{"formula": "lithium manganese chromium nitride (Li4MnCrN4)", "sg": "Pmmn", "xc": "DFT-r2SCAN", "computed minimum direct band gap [eV]": 0.99}
{"formula": "Mn2FeF6", "sg": "P-1", "xc": "r²SCAN+U", "mean atomic volume [A^3/atom]": 13}
{"formula": "potassium sodium hydride (K3NaH4)", "sg": "Pm-3m", "xc": "DFT-r2SCAN", "net magnetic moment μ [μB per atom]": 0.0}
{"formula": "manganese chloride (MnCl3)", "sg": "R3", "xc": "r²SCAN+rVV10", "mean atomic volume [A^3/atom]": 23}
{"formula": "Lu-Ni compound Lu4Ni", "sg": "Pbcm", "xc": "DFT-PBE", "mean atomic volume [A^3/atom]": 25}
{"formula": "Li5CSe2", "sg": "C2/m", "xc": "DFT-PBEsol", "net magnetic moment μ [μB per atom]": 0.0}
{"formula": "Ti-Mn-Cu compound Ti2MnCu", "sg": "P4/mmm", "xc": "DFT-r2SCAN", "net magnetic moment μ [μB per atom]": 0.0}
{"formula": "Mg2Ni3O6(OH)4", "sg": "P1", "case": "no spin", "xc": "DFT-r2SCAN", "compression modulus [GPa]": 155}
{"formula": "Sm2CuFeO6", "sg": "P21/c", "case": "element: Fe", "xc": "PBEsol+U+V (U and V by linear response)", "remark": "4f moments left out", "largest atomic magnetic moment from PBEsol+U+V [μB]": 3.79}
{"formula": "cesium aluminum fluoride (CsAlF4)", "sg": "P-62m", "xc": "DD-r²SCANH with spin-orbit coupling", "computed band gap [eV]": 12.8}
{"formula": "Zn2Al2TaN5", "sg": "Cmc21", "xc": "DFT-HSE06", "computed band gap [eV]": 3.6}
{"formula": "KNa2BP2", "sg": "I4/mmm", "xc": "r²SCAN+rVV10", "formation energy per atom [eV atom⁻¹]": -0.5}
{"formula": "iron iridium fluoride (FeIrF6)", "sg": "R-3", "xc": "DFT-r2SCAN", "mass per unit volume [g/cm³]": 6.08, "E_coh per atom [eV atom⁻¹]": 4.21}
{"formula": "technetium iron antimonide (Tc2FeSb)", "sg": "Fm-3m", "xc": "DFT-PBE", "net magnetic moment μ [μB per atom]": 0.0}
{"formula": "CuCl2", "sg": "Pnnm", "xc": "r²SCAN+rVV10", "mass per unit volume [g/cm³]": 3.54, "ΔE vs. competing phases [meV per atom]": 7, "E_coh per atom [eV atom⁻¹]": 3.05, "measured": "CuCl2 (C2/m): cohesive energy 192.4 kcal/mol (298 K); CuCl2 (phase not stated): density 3.4 g/cm³ (monoclinic crystals)"}
{"formula": "Ga2CrS4", "sg": "C2/m", "xc": "r²SCAN+rVV10", "mass per unit volume [g/cm³]": 3.77, "ΔE vs. competing phases [meV per atom]": 61, "E_coh per atom [eV atom⁻¹]": 4.00, "measured": "Ga2CrS4 (spinel, Fd-3m): density 4.31 g/cm³ (X-ray density)"}